First-principles data

Zr$_{2}$Mo$_{3}$Ir intermetallic (R$\bar{3}$m, no. 166) was studied in DFT-r2SCAN, where its density of states within about 0.2 eV of the Fermi energy equals 0.720 states/eV per atom.
lanthanum titanium oxide (LaTiO) (P4/nmm, no. 129) was studied in BLYP, where its density of states within about 0.2 eV of the Fermi energy equals 1.338 states/eV per atom, its near-E$_{F}$ spin polarization equals -20.28 % and its highest spin moment of any atom equals 0.318 μ_B.